Rh2Al8Si (C2/m, no. 12) / r²SCAN / stiffness matrix element C46 -3.3 GPa
HfNbSi2 (Pmc21, no. 26) / r²SCAN / stiffness matrix element C44 96.8 GPa / stiffness matrix element C55 144 GPa / stiffness matrix element C66 102 GPa
ScHf3Rh12 (P4/mmm) / r²SCAN / stiffness matrix element C11 333 GPa / stiffness matrix element C12 178 GPa / stiffness matrix element C13 178 GPa / stiffness matrix element C33 331 GPa / stiffness matrix element C44 151 GPa / stiffness matrix element C66 152 GPa
Y2Ru2In (Immm, no. 71) / r²SCAN / stiffness matrix element C44 26.2 GPa / stiffness matrix element C55 51.5 GPa / stiffness matrix element C66 35.3 GPa
CO2 (Pa-3, no. 205) / r²SCAN+rVV10 / stiffness matrix element C11 18.9 GPa / stiffness matrix element C12 9.6 GPa / stiffness matrix element C44 7.5 GPa
ErBCO (Ba2ErCu3O7) / r²SCAN / stiffness matrix element C44 57.7 GPa / stiffness matrix element C55 47.3 GPa / stiffness matrix element C66 100 GPa
Hg2SnGeAs4 (I-4, no. 82) / r²SCAN+rVV10 / stiffness matrix element C16 0.2 GPa
Cr3NiP4 (Pm) / r²SCAN / stiffness matrix element C46 -13.9 GPa
Tl(H2S)(SH) (P-1, no. 2) / r²SCAN+rVV10 / stiffness matrix element C45 0.8 GPa / stiffness matrix element C46 -0.6 GPa / stiffness matrix element C56 1.5 GPa
Sc2HfSe4 (Cmmm, no. 65) / r²SCAN / stiffness matrix element C11 112 GPa / stiffness matrix element C12 26.1 GPa / stiffness matrix element C13 52.5 GPa / stiffness matrix element C22 163 GPa / stiffness matrix element C23 17.2 GPa / stiffness matrix element C33 142 GPa
BaPtAl6 (P4/mmm, no. 123) / r²SCAN / stiffness matrix element C11 156 GPa / stiffness matrix element C12 29.0 GPa / stiffness matrix element C13 49.3 GPa / stiffness matrix element C33 147 GPa / stiffness matrix element C44 50.3 GPa / stiffness matrix element C66 40.9 GPa
Sc3RuGa3Sn2 (P-62m, no. 189) / r²SCAN / stiffness matrix element C11 127 GPa / stiffness matrix element C12 58.0 GPa / stiffness matrix element C13 58.3 GPa / stiffness matrix element C33 166 GPa / stiffness matrix element C44 62.6 GPa
YMn2GaC (Cmcm, no. 63) / r²SCAN / stiffness matrix element C11 175 GPa / stiffness matrix element C12 63.0 GPa / stiffness matrix element C13 70.1 GPa / stiffness matrix element C22 162 GPa / stiffness matrix element C23 33.5 GPa / stiffness matrix element C33 177 GPa
InGa2MoO6 (C2/c, no. 15) / r²SCAN+U / stiffness matrix element C11 219 GPa / stiffness matrix element C12 137 GPa / stiffness matrix element C13 123 GPa / stiffness matrix element C22 245 GPa / stiffness matrix element C23 136 GPa / stiffness matrix element C33 299 GPa
SnMo6Se8 (R-3, no. 148) / r²SCAN / stiffness matrix element C15 -0.2 GPa
Mg2FeAsO6 (R3, no. 146) / r²SCAN+U / stiffness matrix element C11 345 GPa / stiffness matrix element C12 134 GPa / stiffness matrix element C13 105 GPa / stiffness matrix element C33 306 GPa / stiffness matrix element C44 94.7 GPa / stiffness matrix element C14 15.6 GPa
InGeMoO6 (P42nm, no. 102) / r²SCAN+U / stiffness matrix element C11 306 GPa / stiffness matrix element C12 194 GPa / stiffness matrix element C13 166 GPa / stiffness matrix element C33 428 GPa / stiffness matrix element C44 102 GPa / stiffness matrix element C66 206 GPa
Sr5Al5Si (P-6m2, no. 187) / r²SCAN / stiffness matrix element C11 70.7 GPa / stiffness matrix element C12 23.7 GPa / stiffness matrix element C13 22.9 GPa / stiffness matrix element C33 75.7 GPa / stiffness matrix element C44 22.0 GPa
Ti4MoMn5 (P4/mmm) / r²SCAN / stiffness matrix element C11 320 GPa / stiffness matrix element C12 80.1 GPa / stiffness matrix element C13 71.5 GPa / stiffness matrix element C33 279 GPa / stiffness matrix element C44 65.9 GPa / stiffness matrix element C66 69.7 GPa
LaZn3As3 (R-3, no. 148) / r²SCAN / stiffness matrix element C11 125 GPa / stiffness matrix element C12 36.4 GPa / stiffness matrix element C13 33.1 GPa / stiffness matrix element C33 114 GPa / stiffness matrix element C44 28.0 GPa / stiffness matrix element C14 1.3 GPa
Ca2ZnAl3 (Cm, no. 8) / r²SCAN / stiffness matrix element C44 46.6 GPa / stiffness matrix element C55 34.0 GPa / stiffness matrix element C66 46.5 GPa / stiffness matrix element C15 1.7 GPa / stiffness matrix element C25 3.8 GPa / stiffness matrix element C35 -0.5 GPa
Zr2Pt3Al5 (Cmc21, no. 36) / r²SCAN / stiffness matrix element C11 271 GPa / stiffness matrix element C12 101 GPa / stiffness matrix element C13 114 GPa / stiffness matrix element C22 252 GPa / stiffness matrix element C23 99.9 GPa / stiffness matrix element C33 205 GPa
N2O3 (P212121, no. 19) / r²SCAN+rVV10 / stiffness matrix element C11 16.6 GPa / stiffness matrix element C12 7.9 GPa / stiffness matrix element C13 8.0 GPa / stiffness matrix element C22 18.6 GPa / stiffness matrix element C23 5.5 GPa / stiffness matrix element C33 15.7 GPa
CuCoPdO4 (Imma, no. 74) / r²SCAN+U / stiffness matrix element C44 82.7 GPa / stiffness matrix element C55 75.2 GPa / stiffness matrix element C66 55.2 GPa